First-principles data

We ran r²SCAN+rVV10 on Zr dopant at the coincidence-site-lattice interface between Cu(111) and two stacked graphene sheets (most stable site, one solute atom per 0.66 nm², matched at 12:13 surface cells, rotated by 16.1°, graphene strained by -1.5% and -1.5%) (remark: an idealized interface, with no sites tried inside the graphene) and found that its shortest Zr-C distance from the solute is 2.65 Å, its shortest Zr-Cu distance from the solute is 2.70 Å, its q_Bader of the Zr solute is 1.55 e, its Hirshfeld magnetic moment of the Zr solute is 0.00 μB and its Voronoi cell volume of the Zr solute is 15.0 Å^3.